Simulation summary

When BaAu2O4 (I41/a) (+2.4% uniaxial strain along [001]) is calculated with WC, the strain energy Es is 4.250 meV atom⁻¹ and the uniaxial stress (tension positive) is 3.821 GPa.

We ran HSE06 hybrid DFT on Y2BiO2 (I4/mmm) (-2.4% biaxial strain in the (100) plane) (remark: doubtful) and found that its strain energy Es is 8.535 meV atom⁻¹.

When scheelite-type YVO4 (I41/a) (+2% uniaxial strain along [001]) is calculated with r2SCAN meta-GGA, the strain energy Es is 2.380 meV atom⁻¹ and the uniaxial stress (tension positive) is 3.179 GPa.

When GaS (R-3m) (-1.5% uniaxial strain along [0001], other dimensions held) is calculated with r²SCAN+D3(BJ), the strain energy Es is 1.005 meV atom⁻¹ and the uniaxial stress (tension positive) is -0.740 GPa.

We ran DFT (PBEsol) on Ba2TlTaO6 (Fm-3m) (-0.8% uniaxial strain along [001]) and found that its strain energy Es is 0.543 meV atom⁻¹ and its uniaxial stress (tension positive) is -1.484 GPa.

We ran DFT (PBEsol) on Ga5AlP4As2 (P3m1) (+1% uniaxial strain along [11-20]) and found that its strain energy Es is 0.761 meV atom⁻¹ and its uniaxial stress (tension positive) is 1.139 GPa.

We ran rev-vdW-DF2 on MgGeN2 (R3m) (+1% uniaxial strain along [0001]) and found that its strain energy Es is 1.003 meV atom⁻¹ and its uniaxial stress (tension positive) is 2.756 GPa.

We ran r2SCAN meta-GGA on wurtzite CdTe (P63mc) (-0.75% biaxial strain in the (11-20) plane) and found that its strain energy Es is 0.890 meV atom⁻¹ and its direction-averaged in-plane stress σip (positive for tension) is -0.452 GPa.

When rutile GeO2 (P42/mnm) (-2.25% biaxial strain in the (110) plane) is calculated with OFR2, the strain energy Es is 21.07 meV atom⁻¹ and the direction-averaged in-plane stress σip (positive for tension) is -16.31 GPa.

When BN (Fmm2) (+3% shear strain between [100] and [010]) is calculated with vdW-DF3-opt2, the strain energy Es is 0.300 meV atom⁻¹ and the shear stress σs is 0.358 GPa.

We ran PET-MAD-S 1.6+D3(BJ) (machine-learned potential) on CdHg3O4 (Pm) (+2% biaxial strain in the (010) plane) and found that its strain energy Es is 4.888 meV atom⁻¹ and its direction-averaged in-plane stress σip (positive for tension) is 2.378 GPa.

When InAl3P2As2 (R3m) (+2% biaxial strain in the (0001) plane) is calculated with r²SCAN-L, the strain energy Es is 8.554 meV atom⁻¹ and the direction-averaged in-plane stress σip (positive for tension) is 3.086 GPa.

We ran rVV10 on Hf4TiS6Se4 (P3m1) (+1% uniaxial strain along [1-100], other dimensions held) and found that its strain energy Es is 0.799 meV atom⁻¹ and its uniaxial stress (tension positive) is 1.199 GPa.

We ran WC on Al6Si5 (R-3c) (-0.8% biaxial strain in the (0001) plane) and found that its strain energy Es is 1.222 meV atom⁻¹ and its direction-averaged in-plane stress σip (positive for tension) is -1.277 GPa.

When α-Zn2V2O7 (C2/c) (-0.5% uniaxial strain along [001]) is calculated with DFT (PBEsol), the strain energy Es is 0.115 meV atom⁻¹ and the uniaxial stress (tension positive) is -0.548 GPa.

When ZnSiN2 (I-42d) (+3% biaxial strain in the (110) plane, other dimensions held) is calculated with r2SCAN meta-GGA, the strain energy Es is 28.46 meV atom⁻¹ and the direction-averaged in-plane stress σip (positive for tension) is 13.93 GPa.

When MgZrIrCo (F-43m) (+3% biaxial strain in the (110) plane) is calculated with MACE-MPA-0 (machine-learned potential), the strain energy Es is 19.23 meV atom⁻¹ and the direction-averaged in-plane stress σip (positive for tension) is 6.000 GPa.

When LaFeF6 (Fm-3m) (-0.8% biaxial strain in the (110) plane) is calculated with PET-OMat-S (machine-learned potential), the strain energy Es is 0.924 meV atom⁻¹ and the direction-averaged in-plane stress σip (positive for tension) is -0.946 GPa.

When BaAl2O4 (Ama2) (+1% biaxial strain in the (001) plane) is calculated with DFT (PBEsol), the strain energy Es is 1.654 meV atom⁻¹ and the direction-averaged in-plane stress σip (positive for tension) is 1.787 GPa.

When MgZn2N2 (P-3m1) (-1% biaxial strain in the (0001) plane) is calculated with DFT (PBEsol), the strain energy Es is 2.382 meV atom⁻¹ and the direction-averaged in-plane stress σip (positive for tension) is -2.975 GPa.

We ran vdW-DF3-opt1 on coesite (SiO2) (C2/c) (+1% biaxial strain in the (010) plane, other dimensions held) and found that its strain energy Es is 1.685 meV atom⁻¹ and its direction-averaged in-plane stress σip (positive for tension) is 2.499 GPa.

When Be2SSe (P-4m2) (+0.8% uniaxial strain along [110]) is calculated with PBEsol+D3(BJ), the strain energy Es is 0.309 meV atom⁻¹ and the uniaxial stress (tension positive) is 0.902 GPa.

When BaNbP2O8 (C2/m) (+1.5% uniaxial strain along [100]) is calculated with r²SCAN+rVV10, the strain energy Es is 0.556 meV atom⁻¹ and the uniaxial stress (tension positive) is 0.807 GPa.

When CdHgZn2S4 (R3m) (-4.5% uniaxial strain along [11-20]) is calculated with PBEsol+U, the strain energy Es is 9.308 meV atom⁻¹ and the uniaxial stress (tension positive) is -2.961 GPa.

When Li2AlGaI8 (C2) (+1.5% uniaxial strain along [001], other dimensions held) is calculated with DFT (PBEsol), the strain energy Es is 0.234 meV atom⁻¹ and the uniaxial stress (tension positive) is 0.125 GPa.

We ran PET-MAD-S 1.6 (machine-learned potential) on kesterite Cu2ZnSnSe4 (I-4) (-1% biaxial strain in the (001) plane) and found that its strain energy Es is 0.946 meV atom⁻¹ and its direction-averaged in-plane stress σip (positive for tension) is -0.657 GPa.

We ran r2SCAN meta-GGA on CdZn4Se5 (R3m) (-2.25% biaxial strain in the (0001) plane) and found that its strain energy Es is 9.253 meV atom⁻¹ and its direction-averaged in-plane stress σip (positive for tension) is -2.837 GPa.

When SnSi3 (Pmmn) (-0.75% biaxial strain in the (010) plane) is calculated with OFR2, the strain energy Es is 1.615 meV atom⁻¹ and the direction-averaged in-plane stress σip (positive for tension) is -1.284 GPa.

We ran PET-OMAD-S (machine-learned potential) on 2H-CuAlO2 (P6_3/mmc) (-4.5% uniaxial strain along [1-100], other dimensions held) and found that its strain energy Es is 20.11 meV atom⁻¹ and its uniaxial stress (tension positive) is -15.02 GPa.

We ran WC on 3C-AlN (+1.5% biaxial strain in the (001) plane) and found that its strain energy Es is 3.521 meV atom⁻¹ and its direction-averaged in-plane stress σip (positive for tension) is 3.784 GPa.

When Sr2OPo (P4/nmm) (+1.5% shear strain between [001] and [110]) is calculated with DFT (PBEsol), the strain energy Es is 0.278 meV atom⁻¹ and the shear stress σs is 0.218 GPa.

We ran PET-MAD-S 1.6+D3(BJ) (machine-learned potential) on ZnAl2Se4 (I-42m) (+2% biaxial strain in the (110) plane) and found that its strain energy Es is 6.548 meV atom⁻¹ and its direction-averaged in-plane stress σip (positive for tension) is 2.131 GPa.